Computed values

[r2SCAN+rVV10] wurtzite Al0.67Sc0.33N(0001) film sandwiched between Ti-terminated TiN(111) electrodes under short-circuit conditions, 8 cation planes thick, ordered alloy with zigzag chains of the rarer cation, rock-salt TiN strained to fit the film, abrupt single-domain model, with 1/3 H added for each outermost cation at its top interface, polarized away from the top interface, at the interface that the polarization points away from (remark: not checked against measurements; the electrode is strained by up to 5.6%): areal number density of film Al to electrode Ti contacts = 14.5 per nm², minimum d(Al–Ti) across the interface (film Al, electrode Ti) = 2.67 Å, mean interfacial bond length between film Al and electrode Ti = 2.91 Å, areal number density of film Sc to electrode Ti contacts = 14.5 per nm², minimum d(Sc–Ti) across the interface (film Sc, electrode Ti) = 2.75 Å, mean interfacial bond length between film Sc and electrode Ti = 3.24 Å